- 2-atom W cluster on clean beta-phase Mo2N(001), lowest in energy among the flat-lying isomers: DFT (PBEsol) shortest W-W distance within the cluster 2.47 Å, shortest distance to a surface N atom 1.95 Å, net Bader charge on the cluster 0.11 e, net Hirshfeld spin moment on the cluster 0.5 μB, adhesion energy against the free cluster frozen in this shape (positive if bound) 9.25 eV
- diamond cubic Si (No. 227), tin at a substitutional site paired with interstitial silicon (Sn_Si–Si_i), net magnetization 1 μB (q = +1), 0 μB (q = 0), metastable geometry for q = +1: DFT (r2SCAN) (remark: one charge is never the lowest (negative U); it has rearranged away from the named sites; the pair isn't bound at some charges) mass-weighted displacement ΔQ between the charge states (+1/0) 8.84 amu^½ Å, largest displacement of an atom between the charge states (+1/0) 1.28 Å
- amorphous InGaZnO4 of low density (5.24 g/cm³), In atom (bonded to 5 O; 3.40 Å from the defect) at an O vacancy holding one H (charge +1; as H on metal; the missing O was bonded to 2 In and 1 Ga; nearest metals Ga at 1.8 Å, In at 2.3 Å, In at 2.4 Å, Ga at 3.3 Å and In at 3.4 Å): HSE06 on r2SCAN geometries (remark: such values missed their lab check, which had only other elements; a learned potential made the glass; the sign means little, as η is near 1) quadrupole coupling C_Q of ¹¹⁵In -163 MHz
- homogeneous gas reaction RhCl(CO)2 + SiF2 → Rh(SiClF2)(CO)2 (bond insertion): ωB97X-D3(BJ) Rh-Cl distance (broken bond, in the product) 3.51 Å, Rh-Cl Mayer bond order (broken bond, in the product) 0.05, Rh-Si distance (new bond in the product) 2.22 Å, Rh-Si Mayer bond order (new bond in the product) 1.12, Si-Cl distance (new bond in the product) 2.05 Å, Si-Cl Mayer bond order (new bond in the product) 1.16
- gaseous ZrOBr⁻, anion of: bromooxozirconium: ωB97M-V//ωB97X-D3(BJ) (remark: spin-contaminated) ground-state spin multiplicity 1
- acac ligand transfer from adsorbed Rh(acac)2 to the Rh(211) surface leaving adsorbed Rh(acac), acac: acetylacetonate: rev-vdW-DF2 (remark: this method puts whole depositions too far uphill) reaction energy (each species adsorbed separately) -0.42 eV
- gaseous LaCl2(OiPr)⁺, doublet, cation of: dichloro(isopropoxo)lanthanum: ωB97X-D3(BJ) La-Cl distance (center to ligand) 2.532 Å, La-O distance 2.416 Å, Cl-La-Cl angle 111 degrees, smallest Cl-La-O angle 93 degrees, largest Cl-La-O angle 99 degrees
- hydroxylated monoclinic ZrO2(-111), with 4.5 bridging OH per nm², reaction O-H* + MoO2Cl2 → O-MoO2Cl* + HCl at a full inhibitor layer of acetylacetone (enol) (bound by Hacac + OH* → C5H7O2* + H2O; 3.0 per nm²), less one molecule per cell,, 1.33 nm² cell: ωB97M-V//r2SCAN+rVV10 (remark: not checked against measurements; the reference layer relaxed to a lower form) reaction energy (from the separated reactants to the separated products) -1.27 eV